First-principles data

PBEsol gives chalcopyrite lithium gallium telluride a mean atomic volume of 29.4 Å³/atom.
PBE+D3(BJ) gives Sn2NbHfS8 (space group Cm) a mean atomic volume of 21.7 Å³/atom.
MEAM (force field) predicts that NiPd (space group R-3m) has a mean atomic volume of 13.2 Å³/atom.
PBEsol predicts that silver chloride (space group P63/mmc) (remark: doubtful: it includes the strain energy of another functional's geometry) has an E − E_rocksalt of 14.37 meV atom⁻¹.